Simulation summary

Within LAK on r2SCAN geometries, an O atom (bonded to 4 Ga at 1.87 to 2.09 Å) in amorphous indium-gallium oxide (1:5 In:Ga) (sample 2, generated by quenching, no defect introduced) (remark: such values missed their lab check; a learned potential made the glass) is found to have a ¹⁷O quadrupole coupling constant (C_Q) of 2.23 MHz.

a single gas-phase pair of neutral Ba and Re atoms (lowest-energy state found, zero impact parameter, as a function of c.m. collision energy) was studied in scalar-relativistic r2SCAN (remark: not checked against measurements; lacks spin-orbit coupling, which matters here), where its distance of closest approach r_0 at E = 1 eV equals 2.015 Å, its distance of closest approach r_0 at E = 3 eV equals 1.912 Å, its distance of closest approach r_0 at E = 10 eV equals 1.730 Å, its distance of closest approach r_0 at E = 30 eV equals 1.522 Å and its distance of closest approach r_0 at E = 100 eV equals 1.260 Å.

Within LAK on r2SCAN geometries, an O vacancy holding one H (charge 0; as H on metal; the missing O was bonded to 2 In, 1 Ga and 1 Zn; nearest metals In at 1.9 Å, In at 2.1 Å, Zn at 2.2 Å, Ga at 3.3 Å and Ga at 3.4 Å) in amorphous InGaZnO4 (remark: not checked against measurements; a learned potential made the glass; it may ionize in a larger cell; this form is never the stable one in HSE06) is found to have an In, Ga and H hyperfine-induced ESR width (SD of the full spectrum about its centre) of 375.9 mT, an RMS field spread σ_B of the whole In, Ga and H EPR hyperfine pattern about its center of gravity (largest single-nucleus contribution excluded) of 37.5 mT and a spin-density participation ratio normalised to a cell of about 170 atoms of 0.044.

Al(N(CH3)2)2Br adsorbed on Al-terminated Al3Ti(110) was studied in optB88-vdW//rev-vdW-DF2 (remark: the same calculation in rev-vdW-DF2 missed its lab check on binding energies), where its harmonic free energy of adsorption at 10 Pa and 200 °C equals -1.30 eV, its harmonic free energy of adsorption at 10 Pa and 300 °C equals -0.98 eV and its harmonic free energy of adsorption at 10 Pa and 400 °C equals -0.66 eV.

Within r2SCAN+rVV10, Ti(NMe2)4 adsorbed on Si(100)-(2×1), with one Cl on each dimer atom (0.85 intact molecules per nm²) (remark: the gap nearly closes, so it's sensitive to the cell and method) is found to have a minimum non-bonding separation of adsorbate Ti from surface Cl of 4.14 Å and a largest change in Ti–N bond distance upon adsorption of 0.010 Å.

A surface Ru atom (bonded to 9 Ru, and to N of the adsorbate; 0.1 Å above the adsorbate-free surface's top heavy atom; one of 3 alike) beside reacted W(NtBu)2(NMe2)2 (split into C10H24N3W (on Ru) and C2H6N (on Ru)) on uncovered (0001) face of ruthenium (adsorbed at an areal density of 0.63/nm²) was studied in PBEsol ΔSCF on r2SCAN+rVV10 geometries (remark: its lab check passed, but had no case like this; other products may be lower), where its ruthenium 3d5/2 electron binding energy below the Fermi level after calibration against a single experimental peak equals 279.88 eV and its Ru 3d5/2 binding energy shift relative to the substrate peak equals -0.11 eV.

An H atom (neighbours Zn at 1.72 Å (which has 4 O), In at 1.97 Å (5 O); nearest O at 2.50 and 2.63 Å) at interstitial H (charge -1; as H on metal; nearest metals Zn at 1.7 Å, In at 2.0 Å, In at 3.0 Å, Zn at 3.1 Å and In at 3.5 Å) in amorphous indium gallium zinc oxide with an atomic ratio of In:Ga:Zn = 5:1:3 was studied in DFT (r2SCAN) (remark: such values missed their lab check, which had only other elements; a learned potential made the glass; usually not the lowest form at this charge), where its ²H quadrupolar coupling constant (C_Q) equals 0.038 MHz and its asymmetry parameter η of the electric field gradient tensor equals 0.80.

Within ωB97M-V//ωB97X-D3(BJ), dissociative ionization of gas-phase GeOBr₂ by electron impact to give GeBr₂⁺ + O + 2e⁻ (remark: not checked against measurements) is found to have a reaction threshold energy from thermochemistry at 0 K of 12.88 eV.